A15 Ta3Au (Pm-3n) (-1% biaxial strain in the (111) plane) was studied in OFR2, where its theoretical band gap equals 0.0 eV. Measurements on unstrained Ta3Au (A15, Pm-3n) find a band gap of 0 eV (a metal, no gap).